| Compound | Space group | Method | Result |
|---|---|---|---|
| CaRhPdP2 | I-4m2 | r2SCAN | elastic shear modulus 46.8 GPa; elastic modulus (E) 126 GPa; Poisson coefficient 0.35; calculated density 6.45 g/cm^3; bulk modulus of elasticity 134 GPa; A^U 1.5 |
| BiMg2SbO6 | R3 | r2SCAN | hole effective mass in the ab plane 3.5 m_e; hole effective mass along the c axis 2.3 m_e |
| Cs2SnBr5F | I4mm | r2SCAN+rVV10 | ΔH_f -1.70 eV atom⁻¹ |
| Sr5TeSe4 | I4/m | r2SCAN+rVV10 | conduction-band effective mass parallel to the ab plane 0.41 m_e; m_e* along c 0.35 m_e |
| Ca4Pt2AgAu | R-3m | r2SCAN | unscreened plasma frequency 5.26 eV; root mean square (RMS) electron velocity on the Fermi surface 6.61 ×10⁵ m/s; product of electrical resistivity ρ and carrier mean free path λ 13.3 ×10⁻¹⁶ Ω m²; minimum plasma frequency 5.23 eV; maximum Drude plasma frequency 5.32 eV; ρ_0λ along the best axis 13.2 ×10⁻¹⁶ Ω m² |
| AgAuSe4 | P21/m | r2SCAN+rVV10 | Ag 4d partial density of states at the Fermi level per eV per Ag atom 0.005; Au 5d partial density of states at the Fermi level per eV per Au atom 0.005; Se 4p partial density of states at the Fermi level per eV per Se atom 0.011 |
| La6PuO12 | R-3 | r2SCAN | local magnetic moment on Pu 2.09 μ_B |
| ZrTi2Ni3PdAs4 | Pm | r2SCAN | bulk modulus B_0 144 GPa |
| Cs2(N3)I | P4/mbm | r2SCAN+rVV10 | conduction-band effective mass parallel to the ab plane 0.52 m_e; m_e* along c 1.2 m_e |
| Sr2AlVO5 | Ima2 | r2SCAN+U | distance to the convex hull 0.0 meV per atom; calculated density 4.70 g/cm^3 |
| SrMg3GeN4 | Cm | r2SCAN shifted to the HSE06 gap | n(589 nm) at 22° from the a axis 2.30; b-axis refractive index at 589 nm 2.32; n(589 nm) at 23° from c 2.34 |
| La4P2Cl3 | P-3m1 | r2SCAN+rVV10 | per-atom electron population of the occupied Cl(3p) states 5.3; chlorine 3p band centre (filled states only, Fermi level at zero) -5.80 eV |
| C2H8AsNO6 | P21/c | r2SCAN+rVV10 | magnitude of e²qQ/h at the N site 1.34 MHz; highest pure quadrupole resonance frequency of nitrogen 1.08 MHz |
| KSrFeF6 | P312 | r2SCAN+U | V/N 16.5 Å³/atom |
| Fe2HfF8 | I-42m | r2SCAN+U | computed E_g^dir 3.37 eV; computed E_gap with SO coupling 3.36 eV |
| Rb4SiO4 | P-1 | r2SCAN | electron density-of-states effective mass 0.46 m_e; conduction band effective density of states N_c at 300 K 7.7e+18 cm⁻³; energy offset of the second conduction band from the first 1.16 eV; hole effective mass 10 m_e; valence band DOS mass 14 m_e; 300 K effective density of valence-band states N_V 1.4e+21 cm⁻³ |
| Ag2PF6 | C2/c | r2SCAN | Ag 4d partial density of states at the Fermi level per eV per Ag atom 0.008; P 3p partial density of states at the Fermi level per eV per P atom 0.00; F 2p partial density of states at the Fermi level per eV per F atom 0.001 |
| CrP5O15 | Pc | r2SCAN+U+rVV10 | V_zz at the Cr nucleus 2.08 ×10²¹ V/m²; η_Q(Cr) 0.77; magnitude of e²qQ/h at the Cr site 7.56 MHz; highest pure quadrupole resonance frequency of chromium 4.14 MHz |
| Ba2Zn4GaSi3 | P-4m2 | r2SCAN | imaginary dielectric function ε_2 (interband only) at 0.5 eV 50; imaginary dielectric function ε_2 (interband only) at 0.75 eV 29; imaginary dielectric function ε_2 (interband only) at 1 eV 19; imaginary dielectric function ε_2 (interband only) at 1.25 eV 15; imaginary dielectric function ε_2 (interband only) at 1.5 eV 12; imaginary dielectric function ε_2 (interband only) at 2 eV 17 |
| V3Mn5 | Cmmm | r2SCAN | mean atoms-in-molecules (AIM) basin volume for V 12.3 Å³; mean atoms-in-molecules (AIM) basin volume for Mn 14.8 Å³ |
| BaPbOsO6 | P312 | r2SCAN | electron density-of-states effective mass 6.8 m_e; conduction band effective density of states N_c at 300 K 4.4e+20 cm⁻³; energy offset of the second conduction band from the first 0.00 eV; hole effective mass 1.7 m_e; valence band DOS mass 3.7 m_e; 300 K effective density of valence-band states N_V 1.8e+20 cm⁻³ |
| CsTl2VCl6 | R-3 | r2SCAN+U+rVV10 | 300 K effective density of valence-band states N_V 5.1e+20 cm⁻³; separation of the two highest valence bands in the VBM spin channel 0.00 eV; ΔE to VB top of opposite spin 0.62 eV |
| CaBiCuS3 | P21/m | r2SCAN | per-atom electron population of the occupied Bi(6s) states 2.0; band center ε_6s − E_VBM of occupied Bi states -10.81 eV; per-atom electron population of the occupied Bi(6p) states 2.1; per-atom electron population of the occupied Cu(3d) states 9.8; band center ε_3d − E_VBM of occupied Cu states -2.06 eV; per-atom electron population of the occupied S(3p) states 5.0 |
| Sr2La2CoFeO8 | Pm | r2SCAN+U shifted to the HSE06 gap | refractive index at 589 nm normal to the ab plane 2.17; b-axis refractive index at 589 nm 2.63; refractive index along the a axis at 589 nm 2.66 |